DFT results

crystal; space group; system; theory; remark; result
reaction Ir(acac)(CO)2(g) → Ir(s) + 3/2 C2H4(g) + 4 CO(g) + 1/2 H2(g); -; acac: acetylacetonate; ωB97M-V with measured sublimation enthalpies; this method missed its lab check; reaction enthalpy at 298 K 3.09 eV
otherwise H-covered Si(001) with a (2×1) reconstruction; -; "reaction SiH2CH3* + H* → SiH2* + CH4(g) (elimination from an adsorbed fragment; the group's CH3 leaves with the other site's H) at neighbouring atoms of two dimers in one row (Si-SiH2CH3 and Si-H), 2.36 nm² surface cell"; transition-state theory on ωB97M-V//r2SCAN+rVV10; not checked against measurements; "log10 of k in 1/s for the activated step at a temperature of 400 °C -10.1; log10 of k in 1/s for the activated step at a temperature of 600 °C -4.9; log10 of k in 1/s for the activated step at a temperature of 800 °C -1.6; log10 of k in 1/s for the activated step at a temperature of 1000 °C 0.7"
α-quartz GeO2; P3121; interstitial Na; DD-RSH-CAM; "a lower state may be missing; this method missed its lab check on levels"; full width at half maximum of the emission band at room temperature for hole capture at charge 0 0.98 eV
a-InGaZnO4 cooled at a rate of 3 × 10¹² K/s; -; "13 O atoms (those within 4 Å of the defect) at an O vacancy (charge 0; the missing O was bonded to 2 In and 1 Zn; nearest metals Zn at 1.6 Å, In at 1.9 Å, In at 1.9 Å, Ga at 3.3 Å and Zn at 3.6 Å)"; r²SCAN; "not checked against measurements; a learned potential made the glass"; initial-state ⟨EB(defect) − EB(no defect)⟩ for the O 1s level of the same atoms 0.03 eV
hydroxyl-terminated monoclinic HfO2(-111) with 2.3 terminal and 2.3 bridged OH per nm²; -; "band of the bend of OH bonded to two Hf and Mo (the lower in wavenumber of 2 such; one mode per cell) at the reacting site after the step Mo(CO)6 → Mo(CO)5* + CO, cell area 1.3 nm²"; rev-vdW-DF2; "such values missed their lab check in r2SCAN+rVV10; the product may have lower forms"; harmonic frequency ω 1113 1/cm
isolated system of one neutral manganese atom and one neutral barium atom; -; head-on approach along the lowest potential curve found, at the stated c.m. energy; scalar-relativistic LDA; not checked against measurements; "r_min(E = 1000 eV) 0.618 Å; r_min(E = 3000 eV) 0.4447 Å"
3C-SiC; F-43m; Nb on C's site; r2SCAN with HSE06 band edges + a hydrogenic model with r2SCAN's band mass; less sure for a partly filled d or f shell; "(+1/0) thermodynamic transition level above the valence band edge 2.19 eV; (+1/0) thermodynamic transition level below the conduction band edge 0.04 eV"
β-Si3N4(0001) with surface group densities of 6.0 nm⁻² for NH2 and 6.0 nm⁻² for NH; -; "etch step (*N)2ZrF2 + HF(g) + H2O(g) → (*N)ZrF3 + *NH + H2O(g) (HF breaking the Zr-N back bond, with H2O as the proton's relay; once the site has reacted with 1 HF; Zr in place of the reacting Si atom; the site also has a dative bond to *NH; the site also has a dative bond to *NH2), 1.50 nm² surface cell"; RPBE//r2SCAN+rVV10; not checked against measurements; co-adsorption energy of the two reactant molecules (negative if bound) -0.34 eV
Cu; Fm-3m; unsupported (100) film with a thickness of 1.07 nm, made, slab of 6 atomic layers, ordered H adlayer (7.8 atoms/nm²) on the top surface; r²SCAN; not checked against measurements; hydrogen adsorption energy ΔE_ads per adatom (referenced to ½ H2, negative if favorable, without zero-point correction) -0.19 eV
FeSi-type AlPt; -; crystal structure from r2SCAN; HSE; -; "G/A (ballistic) across (001) 0.195 ×10¹⁵ S/m²; G/A (ballistic) across (110) 0.189 ×10¹⁵ S/m²; G/A (ballistic) across (111) 0.194 ×10¹⁵ S/m²"
adatom of H on free-standing monolayer WS2 (2H) under 2% biaxial tension; -; -; HSE; such values missed their lab check; "(0/-1) thermodynamic transition level above the valence band edge 1.96 eV; (0/-1) thermodynamic transition level below the conduction band edge -0.09 eV; CTL (0/-1) w.r.t. vacuum -4.06 eV"
ZrO2, tetragonal, S.G. P42/nmc, cation sites 6.25% La and 6.25% Nb; -; on a (001) polar-phase template at 0% epitaxial strain, in its own energetically favored orientation, one Zr28La2Nb2O64 quasirandom configuration; r2SCAN+rVV10; -; "mean Z* of La 4.29 e; mean Z* of Zr 5.45 e; mean Z* of Nb 6.06 e; mean Z* of O -2.71 e"
polar Pca2₁ Hf0.5Zr0.5O2 containing Ba on 6.25% of cation sites together with compensating O-site vacancies on 3.12% of O sites; -; relaxed lattice parameters and positions (zero stress), one Hf15Zr15Ba2O62 SQS, no configurational averaging; HSE; not checked against measurements; mean electronic dielectric constant 4.49
Hf2Si; I4/mcm; -; RPBE; not checked against measurements; "ħ²ω_p² (Drude, E ∥ a) 7.05 eV²; squared Drude plasma frequency (ħω_p)² along c 22.7 eV²"
the reaction H2* → 2 H* on Ru(0001) precovered with 9.8 CO per nm²; -; 1.02 nm² cell; r2SCAN+rVV10//rev-vdW-DF2; not checked against measurements; reaction energy for separately adsorbed reactants and products -0.66 eV
reaction NiCp(NO)* → Ni(cyclo[CCHCHCHCH])(NO)* + H* on Ni(111); -; -; r2SCAN+rVV10//rev-vdW-DF2; the same calculation in rev-vdW-DF2 missed its lab check; "energy barrier for the surface reaction from the adsorbed initial state 0.86 eV; Ea,app (from the gas-phase reactant) -1.71 eV"